crystal, space group, case, measured, theory, remark, electron affinity [eV]
alpha-SnO, P4/nmm, "sheet, 1 layer", "SnO (P4/nmm): electron affinity 3.8 eV (printed film about 4 nm thick, UPS)", rev-vdW-DF2, -, 2.58
Cu2GaAlO4, P-3m1, "(10-10) surface, 12.6 Å film", -, r2SCAN, -, 3.75
SiGe, Amm2, "(010) surface, 5.9 Å film, hydrogen-capped", -, r2SCAN, -, 3.21
AlP (aluminum phosphide), -, "(110)-oriented film, t ≈ 8 Å, outermost P atoms replaced with N", -, PBE, -, 4.41
In3PAsSb, Cm, "(010) surface, 8.7 Å film", -, PBEsol+D3, -, 3.93
AgAlTe₂ (silver aluminum telluride), No. 156, "(112̄0) surface, 8.8 Å thick film", -, PBEsol, -, 4.11
Ga₂InP₃, No. 44, "(010) surface, 17.7 Å thick film", -, HSE06@PBE, -, 4.19
GeSb2Se2Te2, -, "Bi substituting for Te (3-fold site) in a sheet, 1 in 8", -, HSE06, doubtful, 4.78
B1 lead selenide, -, "(001) surface, 12.3 Å thick film", PbSe (Fm-3m): electron affinity 4.2 eV, HSE06, -, 3.33
ordered CdS₀.₂Se₀.₄Te₀.₄, No. 160, "(112̄0) surface, 6.7 Å thick film", -, PW91, -, 3.99
KH (potassium hydride), No. 225, "(110) surface, 11.9 Å thick film", -, vdW-DF-C09, -, 0.41
ordered In₀.₅Ga₀.₅Se₀.₅Te₀.₅, No. 160, "two-dimensional structure, 3 layers thick", -, PBE+D3(BJ), doubtful, 4.56